DFT results

monoclinic ScAlIn2N4 [P2/m] (biaxial ε∥ = +1%, (001) plane) was studied in DFT-PBEsol, where its energy relative to the unstrained cell equals 2.844 meV/atom and its mean in-plane stress, positive in tension equals 4.232 GPa.

Within MEAM (force field), tetragonal MnCo3 [P4/mmm] (biaxial ε∥ = -1%, (001) plane) is found to have an energy relative to the unstrained cell of 0.465 meV/atom and a mean in-plane stress, positive in tension of -0.580 GPa.